Relaxed structures from a DFT study of interstitial H near the interface of GeO2 on Ge(001)

They can include metastable forms and reference structures, such as a clean host or a free molecule. Learned potentials proposed many of the starting structures, and made any amorphous part.

A periodic cell (Ge124H7O63, net moment 1 μB), relaxed in r2SCAN:
194
Lattice="11.3532 0 0 0 11.3532 0 0.4811 -0.3806 28.5721" pbc="T T T"
O 10.782 10.285 0.012
H 0.579 0.254 0.133
O 5.027 4.839 0.145
H 4.366 9.319 0.096
O 5.774 0.541 0.554
O 3.137 2.792 0.8
O 8.706 8.281 0.757
H 11.185 5.371 0.97
Ge 2.028 7.427 1.242
Ge 7.195 1.343 1.303
Ge 9.88 9.482 1.405
Ge 4.268 4.018 1.519
Ge 10.194 4.345 1.516
Ge 3.879 9.131 1.521
Ge 2.031 1.668 1.618
Ge 7.545 7.164 1.625
Ge 2.933 5.633 2.747
Ge 0.259 8.355 2.732
Ge 8.621 11.198 2.659
Ge 0.164 2.768 2.804
Ge 5.916 2.776 2.829
Ge 5.802 8.363 2.838
Ge 3.133 11.146 2.752
Ge 8.781 5.611 3.007
Ge 10.08 1.25 4.123
Ge 4.515 1.268 4.204
Ge 1.583 4.197 4.228
Ge 4.443 6.898 4.249
Ge 7.228 9.847 4.191
Ge 1.567 9.874 4.187
Ge 7.284 4.175 4.294
Ge 10.24 7.028 4.308
Ge 3.046 2.725 5.57
Ge 8.725 2.7 5.607
Ge 3.015 8.409 5.584
Ge 8.706 8.453 5.597
Ge 0.144 11.252 5.615
Ge 5.844 5.543 5.709
Ge 0.229 5.574 5.723
Ge 5.892 11.25 5.678
Ge 1.591 1.332 6.999
Ge 7.291 7.02 7.029
Ge 4.434 9.815 7.033
Ge 7.312 1.317 7.076
Ge 4.426 4.112 7.086
Ge 10.122 4.132 7.056
Ge 1.647 7.008 7.089
Ge 10.096 9.844 7.068
Ge 3.003 -0.099 8.412
Ge 8.692 5.583 8.43
Ge 8.707 -0.093 8.51
Ge 0.202 2.731 8.465
Ge 5.872 2.718 8.48
Ge 3.043 5.573 8.503
Ge 0.182 8.414 8.463
Ge 5.865 8.413 8.463
Ge 4.416 1.299 9.86
Ge 10.148 1.323 9.909
Ge 1.601 4.149 9.908
Ge 7.285 4.181 9.859
Ge 4.47 6.995 9.91
Ge 10.102 6.982 9.873
Ge 1.615 9.837 9.855
Ge 7.262 9.836 9.908
Ge 0.218 -0.126 11.295
Ge 5.797 -0.11 11.299
Ge 3.034 2.719 11.313
Ge 8.725 2.798 11.267
Ge 5.871 5.553 11.315
Ge 11.517 5.574 11.299
Ge 3.041 8.447 11.287
Ge 8.686 8.397 11.305
Ge 7.219 1.405 12.59
Ge 1.644 1.262 12.734
Ge 4.435 4.157 12.747
Ge 1.602 7.019 12.659
Ge 7.26 6.978 12.739
Ge 10.143 9.811 12.697
Ge 10.122 4.17 12.764
Ge 4.403 9.845 12.791
Ge 8.641 -0.03 13.896
Ge 11.586 2.691 14.098
Ge 2.977 5.607 14.096
Ge 11.589 8.388 14.148
Ge 5.861 2.729 14.157
Ge 8.701 5.616 14.181
Ge 5.807 8.376 14.157
Ge 3.008 -0.107 14.291
Ge 7.328 9.873 15.327
Ge 10.078 1.25 15.382
Ge 1.635 4.129 15.507
Ge 7.267 4.179 15.571
Ge 4.292 7.025 15.617
Ge 10.193 6.972 15.605
Ge 4.532 1.275 15.671
Ge 1.562 9.785 15.735
Ge 9.177 8.966 16.595
Ge 8.941 2.877 16.779
Ge 10.906 10.783 16.752
Ge 3.344 3.05 16.927
Ge 11.356 5.251 16.923
Ge 5.65 5.469 16.894
Ge 6.026 11.125 16.915
O 10.097 4.077 17.335
Ge 2.95 8.384 17.266
O 4.504 4.263 17.542
H 6.9 0.601 17.852
O 6.39 6.447 18.195
O 8.393 8.876 18.202
O 8.439 2.138 18.321
H 0.583 5.562 18.283
O 10.839 0.175 18.387
O 2.517 2.491 18.4
Ge 4.68 9.722 18.385
O 2.088 7.365 18.528
O 3.923 11.088 19.242
O 10.644 7.47 19.293
O 6.727 3.906 19.547
O 1.131 9.666 19.609
Ge 0.943 7.933 19.737
Ge 9.196 8.41 19.676
O 5.487 8.757 19.651
Ge 8.22 2.997 19.815
Ge 6.356 7.244 19.754
Ge 11.138 10.748 19.912
Ge 2.615 2.997 20.064
O 9.627 3.948 20.188
O 3.818 4.243 20.277
O 1.114 3.748 20.516
O 7.953 7.496 20.471
O 9.772 9.827 20.542
Ge 5.491 4.431 20.695
Ge 3.95 0.228 20.901
O 11.668 0.61 21.013
O 5.66 6.151 20.953
O 2.94 1.63 21.097
O 7.993 1.89 21.149
Ge 10.934 3.819 21.335
O 5.588 0.625 21.374
O 1.199 7.507 21.415
O 3.423 10.249 21.893
Ge 6.52 1.91 22.093
O 5.828 3.516 22.148
O 10.823 5.339 22.148
O 5.62 8.444 22.548
O 10.666 2.611 22.569
Ge 11.351 1.008 22.678
Ge 11.729 6.685 22.736
Ge 4.349 9.507 23.166
O 10.287 -0.193 23.329
O 7.647 6.423 23.604
O 10.417 7.541 23.582
O 1.423 1.012 23.697
O 6.897 1.561 23.745
O 3.467 2.923 23.71
Ge 6.06 7.175 23.702
O 1.669 6.218 23.816
O 4.623 6.133 23.886
H 3.935 3.684 24.079
O 3.163 8.616 24.09
O 4.943 10.815 24.178
Ge 9.173 6.691 24.521
Ge 3.135 6.912 24.495
O 7.882 10.395 24.494
Ge 6.496 0.105 24.611
Ge 2.112 2.327 24.614
O 0.912 3.563 24.821
Ge 9.447 -0.207 24.869
O 9.899 5.172 25.01
O 5.984 8.201 25.137
H 9.348 1.16 25.508
Ge 11.123 4.3 25.91
O 10.148 9.967 25.948
O 8.693 7.592 25.955
O 2.731 1.677 26.144
O 3.025 6.625 26.212
O 6.386 0.649 26.274
O 1.569 10.375 26.315
Ge 7.059 7.973 26.48
O 0.459 7.799 26.664
O 10.336 2.967 26.752
Ge 11.507 9.482 26.869
Ge 2.678 0.169 26.967
O 0.677 5.16 27.127
Ge 1.647 6.634 27.346
O 6.379 6.578 27.267
O 6.892 9.425 27.447
O 4.157 10.761 27.429
Ge 5.928 10.9 27.537
O 8.11 4.327 27.656
Ge 9.35 3.2 28.204
O 8.611 1.616 28.509
Ge 6.973 5.421 28.45
O 1.786 0.545 28.559

A periodic cell (Ge124H7O63, charge -1), relaxed in r2SCAN:
194
Lattice="11.3532 0 0 0 11.3532 0 0.4811 -0.3806 28.5721" pbc="T T T"
H 4.32 9.361 0.101
O 4.944 4.886 0.152
O 5.718 0.592 0.549
O 3.138 2.857 0.831
O 8.578 8.209 0.788
H 11.161 5.349 1.026
H 10.419 1.322 1.123
Ge 7.144 1.385 1.31
Ge 2.034 7.437 1.335
Ge 9.731 9.486 1.318
Ge 2.012 1.613 1.427
Ge 10.108 4.359 1.512
Ge 3.859 9.19 1.532
Ge 4.22 4.077 1.562
Ge 7.456 7.103 1.682
Ge 11.116 2.264 2.162
Ge 0.179 8.427 2.667
Ge 8.52 11.172 2.666
Ge 5.878 2.812 2.844
Ge 2.834 5.601 2.841
Ge 3.084 11.205 2.781
Ge 5.716 8.328 2.883
Ge 8.757 5.609 3.069
Ge 10.009 1.241 4.098
Ge 1.317 4.025 4.058
Ge 4.488 1.298 4.228
Ge 7.143 9.841 4.189
Ge 1.516 9.898 4.173
Ge 7.249 4.176 4.329
Ge 4.357 6.886 4.282
Ge 10.241 7.063 4.305
Ge 2.967 2.808 5.497
Ge 0.103 -0.067 5.601
Ge 8.72 2.718 5.617
Ge 2.957 8.43 5.597
Ge 8.674 8.472 5.581
Ge 0.264 5.571 5.66
Ge 5.798 5.553 5.725
Ge 5.858 11.271 5.689
Ge 1.583 1.369 6.961
Ge 10.118 4.189 7.029
Ge 7.265 7.038 7.018
Ge 4.393 9.839 7.033
Ge 7.3 1.329 7.074
Ge 4.38 4.101 7.072
Ge 1.597 7.016 7.09
Ge 10.067 9.867 7.055
Ge 2.969 -0.067 8.401
Ge 0.18 2.756 8.434
Ge 8.669 5.601 8.419
Ge 5.838 8.434 8.45
Ge 8.686 -0.08 8.511
Ge 5.85 2.73 8.47
Ge 3.015 5.582 8.49
Ge 0.146 8.434 8.459
Ge 7.266 4.194 9.848
Ge 1.589 9.859 9.843
Ge 4.396 1.314 9.852
Ge 10.137 1.346 9.89
Ge 1.578 4.157 9.896
Ge 4.451 7.003 9.893
Ge 10.072 7.001 9.868
Ge 7.24 9.848 9.902
Ge 0.203 -0.1 11.286
Ge 5.776 -0.098 11.29
Ge 3.02 2.737 11.307
Ge 8.71 2.81 11.253
Ge 5.855 5.569 11.305
Ge 11.495 5.585 11.284
Ge 8.664 8.414 11.306
Ge 3.021 8.458 11.267
Ge 7.206 1.415 12.577
Ge 1.589 7.027 12.642
Ge 1.634 1.278 12.729
Ge 4.424 4.172 12.742
Ge 7.241 6.99 12.735
Ge 10.133 9.833 12.686
Ge 10.108 4.181 12.751
Ge 4.386 9.852 12.778
Ge 8.63 -0.013 13.889
Ge 5.856 2.743 14.148
Ge 11.578 2.707 14.091
Ge 2.967 5.621 14.091
Ge 11.587 8.407 14.132
Ge 8.686 5.623 14.168
Ge 5.787 8.387 14.157
Ge 2.998 -0.098 14.285
Ge 7.325 9.879 15.318
Ge 10.073 1.262 15.372
Ge 1.635 4.136 15.504
Ge 7.267 4.185 15.571
Ge 4.277 7.034 15.625
Ge 10.188 6.982 15.573
Ge 4.531 1.283 15.659
Ge 1.564 9.79 15.737
Ge 9.175 8.963 16.58
Ge 10.897 10.783 16.73
Ge 8.957 2.897 16.779
Ge 6.038 -0.208 16.905
Ge 3.347 3.053 16.925
Ge 11.362 5.283 16.902
Ge 5.647 5.476 16.887
O 10.106 4.11 17.328
Ge 2.958 8.409 17.291
O 4.503 4.27 17.541
H 6.919 0.633 17.826
H 0.589 5.647 18.248
O 6.394 6.463 18.177
O 8.416 8.849 18.195
O 8.482 2.166 18.331
O 10.81 0.176 18.357
O 2.537 2.476 18.397
Ge 4.714 9.735 18.386
O 2.113 7.444 18.603
O 3.963 -0.257 19.244
O 10.694 7.513 19.356
O 6.773 3.93 19.555
O 5.525 8.766 19.649
Ge 6.371 7.239 19.749
Ge 9.212 8.416 19.686
O 1.122 9.756 19.694
Ge 8.275 3.036 19.822
Ge 0.977 8.018 19.82
Ge 11.089 10.809 19.914
Ge 2.632 2.965 20.069
O 9.664 4.018 20.186
O 3.871 4.17 20.295
O 1.151 3.774 20.479
O 7.973 7.476 20.461
O 9.73 9.866 20.531
Ge 5.532 4.423 20.712
Ge 3.995 0.233 20.907
O 5.646 6.151 20.929
O 11.519 0.756 20.959
O 2.889 1.567 21.08
O 8.068 1.924 21.151
O 5.626 0.721 21.305
Ge 10.986 3.903 21.321
O 1.266 7.608 21.495
O 3.536 10.219 21.879
Ge 6.597 1.928 22.102
O 10.919 5.443 22.094
O 5.912 3.542 22.177
O 10.721 2.755 22.602
O 5.722 8.413 22.594
Ge 11.28 1.103 22.655
Ge 0.455 6.742 22.8
O 10.116 -0.02 23.248
Ge 4.455 9.503 23.176
O 3.426 2.869 23.637
O 10.474 7.572 23.627
O 1.348 0.977 23.664
O 7.014 1.546 23.733
O 7.74 6.433 23.72
Ge 6.156 7.198 23.81
O 1.747 6.258 23.881
O 4.712 6.164 24.003
H 3.95 3.561 24.058
O 3.262 8.641 24.116
O 5.062 10.86 24.096
Ge 6.599 0.11 24.629
Ge 2.139 2.217 24.616
Ge 9.276 6.724 24.626
Ge 3.214 6.953 24.577
O 7.957 10.361 24.569
Ge 9.554 -0.288 24.891
O 0.993 3.489 24.932
O 10.103 5.247 25.076
O 6.094 8.274 25.201
O 10.457 9.749 25.57
H 9.534 0.967 25.739
O 2.849 1.465 26.022
Ge 11.248 4.298 26.009
O 8.767 7.58 26.076
O 6.492 0.682 26.276
O 3.098 6.715 26.302
O 1.691 10.155 26.381
Ge 7.138 8.023 26.573
O 10.322 3.034 26.803
O 0.462 7.703 26.894
Ge 11.535 9.421 26.883
Ge 2.75 0.03 27.004
O 0.887 5.091 27.22
O 4.302 10.598 27.207
O 6.351 6.679 27.348
Ge 1.749 6.627 27.46
O 7.037 9.491 27.516
Ge 5.994 10.92 27.521
O 8.004 4.384 27.566
Ge 9.249 3.296 28.193
O 10.819 9.895 28.41
O 1.997 0.418 28.511
O 8.486 1.72 28.502
Ge 6.902 5.435 28.463

A periodic cell (Ge124H7O63, charge -1), relaxed in r2SCAN:
194
Lattice="11.3532 0 0 0 11.3532 0 0.4811 -0.3806 28.5721" pbc="T T T"
O 5.13 4.737 0.134
H 4.349 9.311 0.101
O 5.755 0.52 0.577
O 3.192 2.823 0.821
O 8.575 8.248 0.82
H 11.066 5.446 1.008
H 10.131 1.031 1.063
Ge 7.148 1.438 1.23
Ge 2 7.473 1.286
Ge 9.851 9.398 1.323
Ge 1.963 1.682 1.445
Ge 4.312 4.013 1.537
Ge 3.873 9.177 1.533
Ge 10.152 4.348 1.553
Ge 7.418 7.17 1.722
Ge 9.142 0.276 2.022
Ge 2.969 5.663 2.724
Ge 3.008 11.178 2.715
Ge 0.22 2.812 2.807
Ge 0.165 8.322 2.768
Ge 5.871 2.716 2.889
Ge 8.706 5.59 3.04
Ge 5.763 8.462 2.958
Ge 7.366 10.068 4.011
Ge 10.096 1.294 4.085
Ge 4.45 1.199 4.217
Ge 1.597 4.243 4.209
Ge 1.509 9.856 4.181
Ge 7.234 4.139 4.323
Ge 4.411 6.929 4.269
Ge 10.168 6.996 4.354
Ge 8.598 8.489 5.535
Ge 3.006 2.713 5.558
Ge 8.68 2.655 5.609
Ge 2.96 8.405 5.603
Ge 5.877 11.165 5.636
Ge 11.431 11.234 5.599
Ge 5.793 5.533 5.714
Ge 0.195 5.551 5.727
Ge 1.54 1.314 6.979
Ge 10.085 4.094 7.048
Ge 7.263 7.017 7.007
Ge 4.397 9.808 7.036
Ge 10.028 9.81 7.043
Ge 7.237 1.275 7.057
Ge 4.383 4.092 7.083
Ge 1.591 6.997 7.097
Ge 2.957 -0.111 8.403
Ge 8.651 5.56 8.41
Ge 0.158 2.7 8.465
Ge 5.833 2.697 8.475
Ge 2.993 5.55 8.501
Ge 5.823 8.389 8.453
Ge 11.474 8.403 8.461
Ge 8.652 11.236 8.493
Ge 1.567 9.823 9.847
Ge 4.371 1.282 9.854
Ge 10.097 1.292 9.9
Ge 1.557 4.122 9.905
Ge 7.249 4.161 9.852
Ge 4.434 6.97 9.902
Ge 10.053 6.958 9.866
Ge 7.22 9.81 9.902
Ge 5.754 -0.133 11.29
Ge 11.526 -0.146 11.294
Ge 2.997 2.7 11.314
Ge 8.682 2.771 11.261
Ge 5.833 5.531 11.312
Ge 11.472 5.551 11.292
Ge 2.997 8.422 11.274
Ge 8.643 8.375 11.305
Ge 7.178 1.377 12.586
Ge 1.603 1.241 12.731
Ge 4.401 4.135 12.748
Ge 1.563 6.993 12.652
Ge 7.218 6.956 12.74
Ge 10.106 9.789 12.695
Ge 10.082 4.145 12.757
Ge 4.362 9.82 12.782
Ge 8.605 -0.052 13.897
Ge 11.55 2.671 14.098
Ge 2.943 5.585 14.097
Ge 11.558 8.369 14.145
Ge 5.827 2.705 14.158
Ge 8.662 5.59 14.178
Ge 5.765 8.355 14.161
Ge 2.97 -0.131 14.288
Ge 7.295 9.85 15.329
Ge 10.046 1.227 15.382
Ge 1.605 4.104 15.511
Ge 7.239 4.151 15.575
Ge 4.254 7.003 15.627
Ge 10.158 6.951 15.592
Ge 4.496 1.251 15.67
Ge 1.533 9.761 15.742
Ge 9.147 8.94 16.595
Ge 8.925 2.862 16.786
Ge 10.873 10.758 16.754
Ge 3.313 3.023 16.939
Ge 11.331 5.245 16.915
Ge 5.622 5.443 16.892
Ge 6.002 11.113 16.915
O 10.074 4.072 17.337
Ge 2.929 8.377 17.285
O 4.476 4.238 17.544
H 6.881 0.601 17.838
O 6.377 6.42 18.185
O 8.38 8.84 18.209
O 8.451 2.122 18.334
H 0.56 5.592 18.266
O 10.796 0.151 18.384
O 2.496 2.461 18.414
Ge 4.676 9.701 18.392
O 2.076 7.4 18.583
O 10.656 7.489 19.335
O 3.922 11.05 19.267
O 6.743 3.882 19.556
O 5.488 8.725 19.647
Ge 9.183 8.398 19.692
O 1.102 9.713 19.685
Ge 8.242 2.983 19.829
Ge 6.349 7.207 19.751
Ge 0.943 7.976 19.802
Ge 11.081 10.774 19.937
Ge 2.606 2.942 20.089
O 9.636 3.952 20.202
O 3.842 4.155 20.293
O 1.122 3.728 20.531
O 7.946 7.457 20.468
O 9.717 9.836 20.55
Ge 5.506 4.388 20.712
Ge 3.956 0.185 20.93
O 5.643 6.114 20.939
O 11.535 0.694 21.005
O 2.886 1.547 21.096
O 8.023 1.862 21.151
O 5.592 0.647 21.342
Ge 10.945 3.85 21.355
O 1.226 7.556 21.472
O 3.47 10.191 21.919
Ge 6.555 1.881 22.106
O 10.859 5.4 22.107
O 5.884 3.5 22.171
O 10.661 2.684 22.622
O 5.671 8.396 22.554
Ge 11.314 1.064 22.701
Ge 0.42 6.7 22.788
Ge 4.405 9.455 23.196
O 10.25 -0.135 23.348
O 3.413 2.994 23.594
O 7.719 6.409 23.634
O 10.458 7.561 23.622
O 1.413 1.048 23.665
O 6.952 1.519 23.746
Ge 6.122 7.142 23.723
O 1.734 6.183 23.819
O 4.696 6.086 23.889
H 3.982 3.652 24.012
O 3.238 8.556 24.14
O 5.013 10.794 24.144
Ge 3.207 6.846 24.527
Ge 6.545 0.082 24.645
Ge 2.163 2.323 24.603
Ge 9.227 6.703 24.578
O 7.931 10.37 24.567
Ge 9.513 -0.266 24.939
O 0.975 3.555 24.914
O 10.031 5.215 25.02
O 6.028 8.185 25.14
H 9.444 1.06 25.668
O 10.251 9.823 25.878
O 2.921 1.641 26.023
Ge 11.2 4.328 25.982
O 8.698 7.556 26.022
O 3.166 6.446 26.231
O 6.384 0.658 26.285
O 1.584 10.491 26.254
O 0.801 7.799 26.407
Ge 7.063 7.986 26.522
O 10.34 3.032 26.795
Ge 11.661 9.425 26.792
Ge 2.661 0.252 27.042
O 0.739 5.201 27.216
Ge 1.778 6.64 27.337
O 6.315 6.65 27.346
O 6.899 9.463 27.441
O 4.146 10.742 27.413
Ge 5.89 10.914 27.546
O 8.258 4.63 27.635
Ge 9.298 3.317 28.2
O 8.233 1.924 28.365
O 1.79 0.71 28.484
Ge 6.963 5.477 28.487
O 11.385 9.422 28.509

A periodic cell (Ge124H7O63, charge -1), relaxed in r2SCAN:
194
Lattice="11.3532 0 0 0 11.3532 0 0.4811 -0.3806 28.5721" pbc="T T T"
O 8.164 2.027 0.016
O 4.928 4.678 0.025
H 4.305 9.319 0.095
O 5.87 0.55 0.608
O 8.35 7.965 0.79
Ge 9.599 9.284 0.813
O 3.134 2.759 0.854
H 11.147 5.405 1.1
Ge 7.294 1.308 1.403
Ge 1.959 1.564 1.446
Ge 1.947 7.476 1.383
Ge 4.255 3.976 1.513
Ge 3.837 9.139 1.525
Ge 10.163 4.344 1.587
Ge 7.282 6.924 1.76
Ge 11.38 8.501 2.607
Ge 8.705 11.014 2.571
Ge 2.914 5.61 2.738
Ge 0.139 2.672 2.76
Ge 5.914 2.75 2.842
Ge 3.022 11.122 2.764
Ge 5.679 8.31 2.923
Ge 8.709 5.537 3.109
Ge 10.013 1.175 4.088
Ge 7.198 9.845 4.149
Ge 4.474 1.229 4.173
Ge 1.532 4.143 4.179
Ge 1.467 9.802 4.171
Ge 4.339 6.866 4.32
Ge 10.218 7.046 4.26
Ge 7.233 4.103 4.376
Ge 3.003 2.693 5.545
Ge 8.698 2.627 5.629
Ge 2.923 8.385 5.619
Ge 8.658 8.427 5.57
Ge 0.096 11.224 5.602
Ge 0.17 5.537 5.672
Ge 5.791 5.516 5.739
Ge 5.839 11.204 5.658
Ge 1.551 1.299 6.981
Ge 10.087 4.098 7.043
Ge 7.259 7.005 7.023
Ge 4.387 9.784 7.034
Ge 7.266 1.257 7.075
Ge 4.375 4.069 7.087
Ge 1.572 6.954 7.088
Ge 10.048 9.813 7.055
Ge 8.66 5.557 8.418
Ge 2.966 11.234 8.407
Ge 0.174 2.705 8.455
Ge 5.837 2.678 8.475
Ge 2.991 5.534 8.501
Ge 5.835 8.392 8.46
Ge 11.477 8.377 8.461
Ge 8.666 11.217 8.514
Ge 7.256 4.151 9.846
Ge 1.577 9.806 9.84
Ge 4.381 1.27 9.861
Ge 10.121 1.293 9.893
Ge 1.567 4.112 9.915
Ge 4.439 6.962 9.892
Ge 10.058 6.952 9.879
Ge 7.232 9.8 9.918
Ge 0.193 -0.15 11.288
Ge 5.77 -0.135 11.296
Ge 3.014 2.697 11.319
Ge 8.705 2.772 11.253
Ge 5.845 5.529 11.304
Ge 11.489 5.55 11.298
Ge 3.012 8.416 11.271
Ge 8.659 8.372 11.319
Ge 7.204 1.379 12.576
Ge 1.623 1.238 12.73
Ge 4.422 4.137 12.749
Ge 1.585 6.992 12.658
Ge 7.23 6.951 12.738
Ge 10.13 9.789 12.697
Ge 10.101 4.146 12.756
Ge 4.379 9.815 12.78
Ge 8.626 -0.05 13.888
Ge 5.866 2.714 14.147
Ge 11.575 2.675 14.095
Ge 2.972 5.591 14.102
Ge 11.586 8.377 14.15
Ge 8.683 5.594 14.172
Ge 5.785 8.357 14.16
Ge 2.994 -0.131 14.284
Ge 7.324 9.848 15.322
Ge 10.066 1.231 15.368
Ge 1.637 4.106 15.511
Ge 4.54 1.251 15.642
Ge 7.27 4.16 15.576
Ge 4.281 7.013 15.637
Ge 10.178 6.956 15.585
Ge 1.564 9.77 15.749
Ge 9.177 8.948 16.594
Ge 10.898 10.772 16.742
Ge 8.958 2.867 16.78
Ge 3.373 3.023 16.907
Ge 11.362 5.259 16.903
Ge 5.661 5.461 16.898
Ge 6.042 11.124 16.905
O 10.131 4.058 17.323
Ge 2.971 8.403 17.3
O 4.51 4.252 17.532
H 6.929 0.622 17.809
H 0.581 5.648 18.247
O 6.419 6.436 18.194
O 8.415 8.87 18.212
O 8.468 2.142 18.332
O 10.795 0.202 18.354
O 2.637 2.394 18.39
Ge 4.73 9.72 18.402
O 2.124 7.453 18.621
O 10.711 7.558 19.339
O 3.98 11.07 19.276
O 6.753 3.896 19.557
O 1.137 9.806 19.641
Ge 9.229 8.45 19.698
O 5.535 8.742 19.66
Ge 8.266 3.023 19.815
Ge 6.401 7.227 19.761
Ge 0.987 8.072 19.814
Ge 11.111 10.856 19.916
Ge 2.666 2.96 20.039
O 9.644 4.032 20.136
O 1.145 3.755 20.305
O 3.872 4.195 20.3
O 7.999 7.496 20.474
O 9.763 9.899 20.543
Ge 5.537 4.413 20.727
Ge 4.014 0.239 20.927
O 11.59 0.803 20.948
O 5.691 6.139 20.952
O 2.927 1.59 21.088
O 8.091 1.939 21.172
Ge 11.023 3.967 21.2
O 5.654 0.695 21.332
O 1.258 7.753 21.513
O 10.986 5.549 21.865
O 3.52 10.27 21.942
Ge 6.618 1.915 22.121
O 5.907 3.52 22.189
Ge 11.297 1.219 22.626
O 10.84 2.898 22.557
O 5.687 8.425 22.632
Ge 0.43 6.798 22.742
O 10.003 0.192 23.104
Ge 4.428 9.519 23.223
O 3.325 3.014 23.521
O 10.39 7.537 23.541
O 7.672 6.409 23.712
O 1.262 1.104 23.779
O 7.011 1.518 23.754
Ge 6.1 7.186 23.829
H 3.919 3.669 23.909
O 1.678 6.296 23.86
O 4.652 6.15 23.99
O 3.223 8.634 24.119
O 5.071 10.829 24.195
O 7.999 10.298 24.473
Ge 6.651 0.053 24.634
Ge 2.132 2.381 24.623
Ge 9.217 6.718 24.581
Ge 3.159 6.946 24.565
Ge 9.594 -0.309 24.735
O 1.08 3.697 25.046
O 10.011 5.216 25.01
O 10.725 9.763 25.106
O 6.06 8.218 25.254
H 9.545 0.839 25.718
O 2.994 1.735 26.014
Ge 11.195 4.412 26.031
O 8.775 7.634 26.02
O 2.007 10.429 26.053
O 6.641 0.607 26.292
O 3.03 6.702 26.287
Ge 11.792 9.783 26.476
Ge 7.137 7.945 26.602
O 10.407 3.065 26.838
Ge 2.891 0.272 26.953
O 0.632 8.134 26.995
O 0.601 5.429 27.237
O 6.412 6.539 27.319
O 4.363 10.819 27.399
Ge 1.709 6.804 27.478
O 7.011 9.402 27.561
Ge 6.102 10.919 27.581
O 10.999 10.881 27.595
O 8.097 4.313 27.669
H 11.688 0.052 28.051
Ge 9.357 3.227 28.258
O 1.931 0.56 28.415
Ge 6.868 5.289 28.479
